First-principles data

* cubic PtTi (No. 221), lattice fixed to that of NiTi: WC DOS within ~0.2 eV of E<sub>F</sub> 1.219 states/eV per atom, Fermi-surface average of v<sub>F</sub> 4.601 10⁵ m/s
* trigonal ordered W<sub>0.5</sub>Mo<sub>0.5</sub>N (No. 164), under biaxial strain of -0.5% in the (0001) plane: r²SCAN DOS within ~0.2 eV of E<sub>F</sub> 0.430 states/eV per atom, Fermi-surface average of v<sub>F</sub> 7.509 10⁵ m/s